Simulation summary

Task: estimate the r²SCAN result for $\mathrm{O_{N}}$–$\mathrm{V_{N}}$ in sinoite (Si$_2$N$_2$O) (ground-state configuration in each charge state) (remark: its two charges lie on unlike sites or axes; not checked against measurements).
Answer: trap level E$_t$ − E$_v$ (-1/-2) 4.93 eV, pressure coefficient of the (-1/-2) charge transition level with respect to the valence band edge 26 meV/GPa and rate of change with pressure of E$_C$ − E$_T$ for the (-1/-2) level 40 meV/GPa

Task: estimate the r²SCAN result for substitutional N at the O site in amorphous InGaZnO$_4$ quenched at 270 K/ps (nearest neighbors of the original O atom: Ga (1.90 Å), Zn (1.98 Å), Zn (2.05 Å), In (2.19 Å)) (remark: a learned potential made the glass; not checked against measurements, and a related check on crystals missed; one site in one model).
Answer: trap level E$_t$ − E$_v$ (+1/-1) 0.89 eV

Q: What does r2SCAN with HSE06 band edges give for the point defect $\mathrm{Si_{i}}$ in α-Ga$_2$O$_3$ (remark: a lower state may be missing; an unsure finite-size correction; the host's gap may be too narrow)?
A: The trap level E$_t$ − E$_v$ (+4/+2) is 3.92 eV and the trap depth E$_c$ − E$_t$ (+4/+2) is 0.72 eV.

Task: estimate the r2SCAN+rVV10 result for Te_W in free-standing monolayer 2H-WTe$_2$ (remark: such values missed their lab check).
Answer: trap level E$_t$ − E$_v$ (+1/0) 0.03 eV, trap depth E$_c$ − E$_t$ (+1/0) 1.15 eV, defect level ε(+1/0) with respect to the vacuum level -4.85 eV, trap level E$_t$ − E$_v$ (0/-1) 0.78 eV, trap depth E$_c$ − E$_t$ (0/-1) 0.40 eV and defect level ε(0/-1) with respect to the vacuum level -4.10 eV